Computed values

(101)-oriented alpha-cristobalite SiO₂ with 4.9 surface NH₂ sites per nm², band of the N-H stretch of weakly hydrogen-bonded NH2 bonded to Hf and Si (the lower in wavenumber of 2 such; one mode per cell) at the reacting site after the step N-H* + Hf(NEtMe)4 → N-Hf(NEtMe)3* + HNEtMe, 1.6 nm² cell | PBEsol (remark: not checked against measurements; one of several forms of this termination; the product may have lower forms) | out-of-plane IR intensity per cell 0.7 km/mol